Calculated properties

Q: What does PET-MAD-S 1.6 (machine-learned potential) give for ordered CdS0.4Se0.6 (No. 8)?
A: The E_form is -0.8 eV per atom.